Computed values

formula & space group & theory & result \\
\hline
SrVSbO$_{6}$ & P$\bar{3}$1c & r2SCAN shifted to the HSE06 gap & refractive index perpendicular to the c axis at 589 nm 2.25; refractive index n$_{c}$ at 589 nm 2.09 \\
KCdPaCl6 & P-31c & r2SCAN+rVV10 & volume magnetization μ$_{0M}$ 0.084 T \\
La$_{2}$MgGa$_{3}$ & Fmmm & r2SCAN meta-GGA & Ga 4p PDOS per atom integrated over occupied states 2.4; occupied Ga 4p band center relative to the Fermi level -1.89 eV \\
C$_{13}$H$_{17}$N$_{3}$OS & P$\bar{1}$ & r2SCAN meta-GGA & r2SCAN E$_{g}$ w/o SOC 3.48 eV \\
C$_{12}$H$_{8}$CuIN$_{4}$ & P$\bar{1}$ & r2SCAN+rVV10 & atomic volume 11.8 Å³ per atom \\
TiMnCo$_{2}$Pt$_{2}$Al$_{2}$ & P$\bar{4}$m2 & r2SCAN meta-GGA & orbital-resolved DOS at E$_{F}$ for Ti 3d (eV⁻¹ per Ti atom) 0.61; orbital-resolved DOS at E$_{F}$ for Mn 3d (eV⁻¹ per Mn atom) 0.16; orbital-resolved DOS at E$_{F}$ for Co 3d (eV⁻¹ per Co atom) 0.14; orbital-resolved DOS at E$_{F}$ for Pt 5d (eV⁻¹ per Pt atom) 0.13; orbital-resolved DOS at E$_{F}$ for Al 3p (eV⁻¹ per Al atom) 0.22 \\
PdAuBi$_{4}$ & I4/mcm & r2SCAN+rVV10 & 450 nm reflectance 63 %; 550 nm reflectance 64 %; 633 nm reflectance 65 %; 650 nm reflectance 65 % \\
SrCu(SO4)2 & P-1 & r2SCAN+U & principal EFG component V$_{zz}$ at the Sr site 2.99 ×10²¹ V/m²; EFG asymmetry parameter η at the Sr site 0.82; magnitude of e²qQ/h at the Sr site 22.0 MHz; highest NQR transition frequency for Sr 3.46 MHz; principal EFG component V$_{zz}$ at the Cu site -23.8 ×10²¹ V/m²; EFG asymmetry parameter η at the Cu site 0.15 \\